Calculated properties

rutile-structured TiO2, (001) film strained to take up 50% of its lattice mismatch with RhO2, single-domain P42/mnm phase, ideal rutile frame with a ≤ b, at 0 K and constant strain by DFT-LDA (remark: the same calculation in r2SCAN+rVV10 missed its lab check; functionals disagree over twofold along one direction; undoped rutile TiO2 comes out much too soft) → Tr(ε_static)/3 183, total (electronic + ionic) out-of-plane dielectric constant 242, εa(0) 154, εb(0) 154, static dielectric constant along c 242
tetragonal (P42/nmc) HfO2 with Al on 12.5% of the cation sites and compensating vacancies on 3.12% of the O sites, clamped to the polar phase's (001) plane at 0% biaxial strain, in its own lowest orientation, one quasi-random Hf28Al4O62 cell by DFT-LDA (remark: the same calculation in r2SCAN+rVV10 missed its lab check; the tetragonal cell is distorted, and is tetragonal only on average; functionals disagree widely) → mean static dielectric constant at fixed strain 23.7, static ε^S33 in the film frame, with the fourfold axis in the film plane 24.7, minimum principal value of the static relative permittivity tensor at fixed strain 18.3, middle eigenvalue of the static dielectric tensor at fixed strain 24.5, highest principal static k value at fixed strain 28.4
polar orthorhombic (Pca21) ZrO2 with La on 6.25% of the cation sites, Ge on 3.12% of the cation sites and compensating vacancies on 1.56% of the O sites, stress-free, one quasi-random Zr29La2GeO63 cell by HSE (remark: the polar phase is strongly distorted) → mean static dielectric constant at fixed strain 28.5, static dielectric tensor component ε11 at fixed strain, with 1 along the long axis a 24.9, static relative permittivity εr along the b axis at constant strain 28.6, static relative permittivity εr along the polar c-axis at constant strain 32.1
polar orthorhombic Hf0.5Zr0.5O2 (space group 29) with cation-site Ba at 6.25% and compensating O vacancies on 3.12% of the O sublattice, (001) film, +2% epitaxial strain, one Hf15Zr15Ba2O62 SQS supercell by DFT-LDA (remark: not checked against measurements) → mean static dielectric constant at fixed strain 25.7, out-of-plane static dielectric constant at fixed strain 26.9, ε∞ (mean) 5.25, static dielectric tensor component ε11 at fixed strain, with 1 along the long axis a 23.3, static relative permittivity εr along the b axis at constant strain 27.0, static relative permittivity εr along the polar c-axis at constant strain 26.9